Simulation summary

Crystal	Symmetry	System	Theory	Remark	Result
β-Si3N4(10-10) with 4.5 × 10¹⁴ NH2/cm² and 4.5 × 10¹⁴ NH/cm²	-	etch step (*N)2Si(OH)2 + H2O(g) → (*N)Si(OH)3 + *NH (H2O breaking the Si-N back bond, with a neighbouring group of the surface as the proton's relay; once the site has reacted with 1 H2O), 1.32 nm² slab model	HSE06-D3(BJ)//r2SCAN+rVV10	r2SCAN+rVV10 missed its lab check on barriers	E_a (from the adsorbed state) 1.92 eV; transition-state energy minus the sum of the isolated reactant energies 1.30 eV; reverse barrier 1.53 eV
Al(dmap)Cl adsorbed on Al/Cu-terminated η2-CuAl(001) (axes b < c < a)	-	dmap: 1-dimethylamino-2-propoxide	rev-vdW-DF2	-	d_Al–N of the adsorbed species 2.09 Å; maximum C-N bond length within the adsorbate 1.49 Å; d_Al–Cl of the adsorbed species 2.26 Å
amorphous indium gallium zinc oxide with an atomic ratio of In:Ga:Zn = 10:1:1	-	O atom (neighbours Ga at 1.89 Å (which has 3 O), In at 2.14 Å (5 O), In at 2.29 Å (5 O), In at 2.29 Å (6 O); 2.27 Å from the defect) at an O vacancy (charge 0; the missing O was bonded to 2 In and 1 Ga; nearest metals Ga at 1.5 Å, In at 1.6 Å, In at 2.3 Å, In at 3.2 Å and In at 3.5 Å), 1 eV broadening applied, energy calibrant: measured ZnO peak	r2SCAN with half a core hole	such values missed their lab check; a learned potential made the glass	O K-edge onset energy (σ = 0.25 Mb) 531.22 eV; center of mass of the O K-edge XAS spectrum between 528 and 548 eV 538.48 eV; energy of the 1st of 4 peaks in the oxygen K-edge X-ray absorption spectrum 534.4 eV; absorption peak position E_peak at the O K edge (peak 2 of 4) 537.7 eV; O K-edge absorption peak energy (3rd of 4 peaks) 541.0 eV; O K-edge NEXAFS peak position (4th of 4) 544.2 eV
chlorine-passivated (2×1) reconstruction of the germanium (001) surface, outside the reaction site	-	reaction SiH3Cl(g) → SiH2Cl* + H* (dissociative adsorption) at the two atoms of one dimer (bare Ge and bare Ge), lateral cell area of 2.56 nm²	transition-state theory on HSE06-D3(BJ)//r2SCAN+rVV10	r2SCAN+rVV10 missed its lab check on barriers	log10 of the number of barrier crossings per second per free site from the gas at 1 Torr, 300 °C 2.3; log10 of the number of barrier crossings per second per free site from the gas at 1 Torr, 400 °C 2.2; log10 of the number of barrier crossings per second per free site from the gas at 1 Torr, 500 °C 2.2; log₁₀ of the first-order rate constant for reaction from the adsorbed state, in s⁻¹, at 300 °C 7.4; log₁₀ of the first-order rate constant for reaction from the adsorbed state, in s⁻¹, at 400 °C 8.2; log₁₀ of the first-order rate constant for reaction from the adsorbed state, in s⁻¹, at 500 °C 8.7
monoclinic HfO2	P21/c	S on O's site next to W on Hf's site, charge 0, spin 1, on the O site with 3 Hf at a mean 2.08 Å, about C1 symmetry, nucleus: S with 1 W at 2.28 Å and 2 Hf at 2.39 to 2.53 Å, part of the defect, 2.28 Å from the atom with the most spin	r2SCAN on HSE06 geometries	-	³³S nuclear quadrupole coupling constant 7.95 MHz; Voronoi atomic spin population ρ 0.063 electrons
oxygen vacancy in amorphous indium–hafnium–zinc oxide (In:Hf:Zn atomic ratio 3:1:2)	-	-	HSE06 (relaxed in HSE06)	a learned potential made the glass; probably too shallow; leaves out levels buried in the valence band; some of its traps are shallow in r2SCAN, and may ionise in a larger cell	standard deviation across sites of the occupied Kohn–Sham defect state energy, in the 0 charge state 0.38 eV
dissociation of adsorbed CF3CO into adsorbed CCF3 and O on Ir(100)	-	-	harmonic transition-state theory on rev-vdW-DF2	this method missed its lab check on barriers	lg(k_fwd/s⁻¹) at 200 °C 6.6; lg(k_fwd/s⁻¹) at 300 °C 7.8; lg(k_fwd/s⁻¹) at 400 °C 8.6; lg(k_rev/s⁻¹) at 300 °C, site-normalised, unit coverages 4.8
pristine RuAl(110)	-	surface Ru atom (bonded to 6 Al and 4 Ru, and to Mg of the adsorbate; level with the adsorbate-free surface's top heavy atom; one of 2 alike) beside intact adsorbed MgCp2, surface coverage 1.00 nm⁻²	PBEsol ΔSCF on r2SCAN+rVV10 geometries	its lab check passed, but had no case like this; partly dissociated, with a bond stretched by over 18%; at best metastable, as a reacted form is lower	binding energy offset of the ruthenium 3d5/2 photoemission peak from the substrate's own peak -0.11 eV